Calculated properties

- titanium orthosilicate (TiSiO₄), slab cut parallel to the (010) plane, ~9 Å thick, indexed on the ordered crystal's axes: HISS calculated band gap 4.81 eV
- SrY₃In₂ [Pmc2₁, No. 26]: GGA-PBEsol calculated band gap 0.00 eV
- Ba4Se3Te [I4/mmm]: HSE06 calculated band gap 2.65 eV
- Hf₄C₂AsSe [P6̄m2, No. 187], (112̄0) facet, film thickness 8.5 Å: HSE06 calculated band gap 0.00 eV
- V4CrMn [P4/mmm], (110) surface, 8.1 Å film: HSE12s calculated band gap 0.00 eV
- Pt3NiO8 [R-3m], sheet, 2 layers: HSE06 calculated band gap 2.09 eV
- TiTaW2 [F-43m]: AM05 calculated band gap 0.00 eV
- BaSrLaTaO₆ [Cm, No. 8]: DD-r²SCANH calculated band gap 6.01 eV
- URuB₄ [Cmmm, No. 65], (010) facet, film thickness 14.0 Å: HSE06 calculated band gap 0.00 eV
- In4S2Se3Te [Pm]: HSE06+D3 calculated band gap 0.72 eV
- NbPd₂ [Immm, No. 71]: HSE03 calculated band gap 0.00 eV
- BaSiSe₃ [C2/m, No. 12], (001) facet, film thickness 16.0 Å: vdW-DF3-opt1 calculated band gap 2.28 eV
- LuNiAl₂ [Cmcm, No. 63], (001) facet, film thickness 10.2 Å: HSE06 calculated band gap 0.00 eV
- AuAg₃In₈ [Pm3̄m, No. 221], (111) facet, film thickness 3.8 Å: HSE06 calculated band gap 0.00 eV
- SrPdTe [I41md], (110) surface, 18.8 Å film: r²SCAN+rVV10 calculated band gap 0.51 eV
- Hf2Zn3 [Cmcm], (001) surface, 4.2 Å film: HSE06 calculated band gap 0.00 eV